r2SCAN meta-GGA gives CaMgPH in R-3m (+2% biaxial strain in the (0001) plane, other dimensions held) a hole mass (harmonic mean over directions) of 0.448 m_e, an energy relative to the unstrained cell of 6.448 meV/atom and a mean in-plane stress, positive in tension of 2.795 GPa.

revPBE0 gives C4H5ClN2O4 in P21/c (at 3 GPa) a calculated smallest direct gap of 5.633 eV.